DFT results

SrCa2Ga2 [I4/mmm], (100) surface, 9.7 Å film by r2SCAN+SOC (remark: doubtful: it includes the strain energy of another functional's geometry) => surface energy σ 0.5 J m-2
Ca2MgWO6 [P21/c], (010) surface, 11.1 Å film by GAM (remark: doubtful: it includes the strain energy of another functional's geometry) => surface energy σ 1.1 J m-2
(1 0 0)-oriented AuLa2Rh2 surface [P4/mbm], thickness t = 11.1 Å by N12 (remark: doubtful: it includes the strain energy of another functional's geometry) => surface energy σ 1.2 J m-2
(0 1 0)-oriented AlCl5Y4 surface [C2/m], thickness t = 7.5 Å by r2SCAN+D3(BJ)-ATM => surface energy σ 0.8 J m-2
K2PbSSe [P21/m], (010) surface, 10.8 Å film by optB88-vdW (remark: doubtful: it includes the strain energy of another functional's geometry) => surface energy σ 0.4 J m-2
(1 1 0)-oriented Hf3Ni2Ta surface [Fmm2], thickness t = 8.8 Å by DFT-r2SCAN => surface energy σ 2.3 J m-2
(11-20)-oriented As2Ga3InN2 surface [P3m1], thickness t = 9.1 Å by HSE03 (remark: doubtful: it includes the strain energy of another functional's geometry) => surface energy σ -0.3 J m-2
Sr2AgBi [Fm-3m], (110) surface, 8.4 Å film by optB86b-vdW (remark: doubtful: it includes the strain energy of another functional's geometry) => surface energy σ 0.6 J m-2
(11-20)-oriented CsLa2O4Rb surface [P-6m2], thickness t = 3.7 Å by r2SCAN+D4 => surface energy σ 0.6 J m-2
(1 1 0)-oriented O3SrZr surface [C2/c], thickness t = 11.1 Å by HSE12 (remark: doubtful: it includes the strain energy of another functional's geometry) => surface energy σ 1.6 J m-2
(1 1 0)-oriented AuIn2Pd surface [Fm-3m], thickness t = 9.4 Å by DFT-PBEsol => surface energy σ 0.7 J m-2
HfPdAu2 [Pmmn], (001) surface, 15.0 Å film by MS0 (remark: doubtful: it includes the strain energy of another functional's geometry) => surface energy σ 1.5 J m-2
(1 0 0)-oriented rutile O2V surface [P4_2/mnm], thickness t = 11.3 Å by r2SCAN+rVV10 (remark: doubtful: it includes the strain energy of another functional's geometry) => surface energy σ 1.0 J m-2
(1 0 1)-oriented Ga4Nb2Ti surface [I4/mmm], thickness t = 8.4 Å by r2SCAN+SOC (remark: doubtful: it includes the strain energy of another functional's geometry) => surface energy σ 1.6 J m-2
(1 0 0)-oriented LaMg2Pt2 surface [I4/mmm], thickness t = 8.1 Å by N12 (remark: doubtful: it includes the strain energy of another functional's geometry) => surface energy σ 1.2 J m-2
(1 0 0)-oriented AuS4V2 surface [Imm2], thickness t = 6.3 Å by r2SCAN+rVV10 => surface energy σ 1.2 J m-2